Simulation summary

Compound & Space group & System & Functional & Remark & Result \\
\hline
TiW2NbO8 & Pmmm & - & rSCAN & - & density of states within about 0.4 eV of the Fermi energy 0.478 states/eV per atom \\
LiP5(100) & Pna21 & 5.3 Å slab & DFT-HSE06 & - & computed Eg 1.34 eV \\
moncheite (platinum ditelluride) & - & neutral O_{i} center, Pt-rich environment, 27 atoms per supercell & DFT-PBE & doubtful: it includes the strain energy of another functional's geometry & ΔEf 0.71 eV \\
gallium(II) sulfide & - & nanosheet & DFT-PBE & - & ionisation energy 5.98 eV \\
TiVO4 & I-4m2 & - & DFT-PBEsol & - & enthalpy of formation -2.69 eV per atom \\
Li2Si & R-3m & In_{Si} center, 1 in every 8 substituted & DFT-r2SCAN & - & density of states within about 0.4 eV of the Fermi energy 0.177 states/eV per atom \\
Ba3SrSi8 & R32 & - & r2SCAN+rVV10 & - & bulk modulus 60 GPa \\
tetraindium tritelluride & R-3m & Sb_{In} center (next to 6 Te), 1 in every 16 substituted & PET-MAD-S 1.6 (machine-learned potential) & - & substitution energy E_sub 0.67 eV \\
ordered Ga0.4In0.6As(11-20) & R3m & 4.2 Å slab & DFT-PBEsol & - & ionisation energy 5.18 eV \\
C15 ZrFe2 & Fd-3m & neutral Fe-on-Zr antisite, 24-atom cell, Fe-rich & PET-OMat-S (machine-learned potential) & - & ΔEf 0.10 eV \\
ScGe2NbO8 & I-4m2 & - & DFT-PBEsol & - & hole conductivity effective mass (directional harmonic mean) 2.644 mₑ; polycrystalline shear modulus in the Voigt-Reuss-Hill approximation 85.19 GPa; Young's modulus E in the Hill approximation 224.7 GPa; C11 349.8 GPa; C12 88.39 GPa; C13 141.2 GPa \\
NbVC(11-20) & P3m1 & 7.5 Å slab & DFT (LDA) & - & work function 3.75 eV \\
Sr2SnBiP2 & P4mm & - & r2SCAN+SOC & - & cell volume per atom 29.7 Å³/atom \\
ordered InP0.75Sb0.25 & P-43m & neutral Va_{In} center, 32-site supercell & DFT-PBEsol & doubtful & net spin magnetic moment per cell 0.464 μ_B; maximum local spin moment 0.031 μ_B \\
Bi2Se & P-3m1 & (10-10) surface, 10.8 Å film & PET-MAD-S 1.6 (machine-learned potential) & - & E_surf 0.44 J/m2 \\
MoRe3S4Te4 & R3m & neutral Re_{i} center, pure-element reservoirs, 48-atom supercell & DFT-PBEsol & - & ΔEf 3.96 eV \\
TaMoN2 & - & (10-10) film, about 7 Å thick, with P for the outermost N & DFT-PBEsol & - & computed Eg 0.00 eV \\
RuNiSi2 & P21 & (100) surface, 9.1 Å film & DFT-HSE06 & - & computed Eg 0.00 eV \\
orthorhombic lanthanum lutetium oxide(001) & - & 11.6 Å slab & DFT-PBE & - & conduction band minimum below the vacuum level 1.84 eV \\
auric oxide(010) & Fdd2 & 6.4 Å slab & HSE06@PBE & - & computed direct band gap 1.203 eV \\
Ru2GeSi & P21 & - & PET-OMat-S (machine-learned potential) & - & bulk modulus 179 GPa \\
ordered W0.5Mo0.5Se2 & C2/m & nanosheet, 2 layers thick & DFT (LDA) & - & ionisation energy 5.26 eV \\
BiSb3SeTe5 & - & neutral Va_{Sb} center (site 2 of 3) in a sheet, pure-element reservoirs, 20-atom supercell & PET-OMAD-S (machine-learned potential) & - & ΔEf 1.38 eV \\
ordered Cu2Si0.5Ge0.5O4 & I-4m2 & - & SevenNet-0 (machine-learned potential) & - & cell volume per atom 11.3 Å³/atom \\